Computed values

TiW (Pm-3m, cubic), uniaxially strained by -2.4% along [111] by PW91 => density of states within about 0.2 eV of the Fermi level 1.674 states/eV per atom, mean Fermi velocity 4.408 10⁵ m/s
ordered Si2.5Ge0.5C2 (I-4m2, tetragonal), uniaxially strained by +0.5% along [001] by r²SCAN => density of states within about 0.2 eV of the Fermi level 0.143 states/eV per atom, energy relative to the unstrained cell 0.220 meV/atom, uniaxial stress, positive in tension 1.414 GPa
WHfS3Se (P3m1, trigonal) by r²SCAN => density of states within about 0.2 eV of the Fermi level 0.092 states/eV per atom
Cu7GeSi (P3m1, trigonal), lattice parameters set to Co7GeSi values by WC => density of states within about 0.2 eV of the Fermi level 0.232 states/eV per atom
Cr3Si-type Mo3Pt, +2% isotropic strain within the (111) plane by PBEsol (remark: doubtful: the average over energy may be far from the value at the Fermi level itself, and can even change the other way) => density of states within about 0.2 eV of the Fermi level 1.063 states/eV per atom
VAsH (P3m1) by PBE+D3(BJ) => density of states within about 0.2 eV of the Fermi level 0.569 states/eV per atom
SnSi3CGe3 (Amm2, orthorhombic), uniaxially strained by -1% along [010] by PBEsol => density of states within about 0.2 eV of the Fermi level 0.242 states/eV per atom
ordered Ta0.5Nb0.5C (R-3m, rhombohedral), -0.5% isotropic strain within the (0001) plane by PBE => density of states within about 0.2 eV of the Fermi level 0.324 states/eV per atom, mean Fermi velocity 7.705 10⁵ m/s